r²SCAN run on Ti₃AlC₂ MAX phase, dilute B dopant finished: enthalpy of solution of B substituting for C = -0.47 eV, C-site substitutional solution enthalpy of B at solute saturation = 1.08 eV, volume change per B atom substituting for C = 3.6 Å3
r²SCAN run on Ti₂TaC₃ [Pnma], dilute B dopant finished: enthalpy of solution of B substituting for C = -0.40 eV, C-site substitutional solution enthalpy of B at solute saturation = 0.77 eV, volume change per B atom substituting for C = 2.1 Å3